DFT results

We ran DFT-LDA on a (010)-oriented surface of Be₂ZnSe₃ [Cc, No. 9] (5.6 Å film) and found that its electron affinity is 3.86 eV.
When AcZn₂PN₄ [I4̄2m, No. 121] is calculated with HSE06 hybrid DFT, the calculated largest gap near E_F is 2.723 eV and the calculated energy gap between occupied and unoccupied states is 2.723 eV.
When Sc₃HfAl₈ [P3m1, No. 156] is calculated with HSE06 hybrid DFT, the average DOS within approximately ±0.4 eV of the Fermi level is 0.389 states/eV per atom.
When a neutral vacant Cl site in vanadium(III) chloride [P3̄1m, No. 162] (24-atom cell, V-rich) is calculated with MS1 (remark: doubtful: it includes the strain energy of another functional's geometry), the energy of formation is 0.49 eV.
When gadolinium aluminate [R3̄c, No. 167] is calculated with BEEF-vdW, the largest on-site spin moment is 6.761 μB. As measured, GdAlO3 (Pnma) has an ordered moment of 6.1 μB (for Gd, below 0.83 of the Néel temperature, neutron diffraction).
When a (101̄0)-oriented surface of CaCu₂Al [P6₃/mmc, No. 194] (3.6 Å film) is calculated with r2SCAN+D3(BJ)-ATM, the surface energy γ is 1.60 J/m2.
When a (100)-oriented surface of Hg₃STe₂ [Cmc2₁, No. 36] (20.0 Å film) is calculated with PET-OMat-S+D3(BJ) (machine-learned potential), the surface energy γ is 0.25 J/m2.
We ran r2SCAN+D3(BJ) on Te3As4 [C2/m] and found that its average DOS within approximately ±0.4 eV of the Fermi level is 0.149 states/eV per atom.
When a (100)-oriented surface of CaAu₂GaAl [I4̄m2, No. 119] (4.1 Å film) is calculated with SevenNet-0 (machine-learned potential), the surface energy γ is 0.67 J/m2.
We ran HSE06 hybrid DFT on Na₃Ba₃SbBi₂ [P6̄2m, No. 189] and found that its atomic volume is 36.5 A^3/atom.
We ran DD-RSH-CAM on CsZn₄P₂As [P4/mmm, No. 123] and found that its calculated largest gap near E_F is 1.232 eV and its calculated energy gap between occupied and unoccupied states is 1.232 eV.
When Si substituting for As in Sr₅As₃ [P6₃/mcm, No. 193] (1 in 12) is calculated with DFT-LDA (remark: doubtful: it includes the strain energy of another functional's geometry), the energy of substitution is 1.98 eV.